DFT results

CuSbOS [R3m]; PBEsol+D3 (remark: doubtful); mh* (harmonic average over directions): 0.568 m_0
monoclinic Sn4SSeTe2 [Pm, No. 6]; LDA; mh* (harmonic average over directions): 0.179 m_0